{"formula": "MoNi2Ga", "sg": "P4/mmm", "xc": "MACE-MPA-0 (machine-learned potential)", "bulk modulus [GPa]": 210}
{"formula": "PdTeI2", "sg": "P21/m", "case": "+1.5% shear strain between [100] and [010]", "xc": "r2SCAN+D3(BJ)", "energy relative to the unstrained cell [meV/atom]": 0.338, "shear stress [GPa]": 0.241}
{"formula": "TeS", "sg": "P1, No. 1", "xc": "RPA@r2SCAN", "remark": "doubtful: it includes the strain energy of another functional's geometry", "energy of formation [eV/atom]": 0.0}
{"formula": "AgNCO", "sg": "R3m", "case": "on the lattice of NaNCO", "xc": "vdW-DF-cx", "calculated smallest direct gap [eV]": 1.807}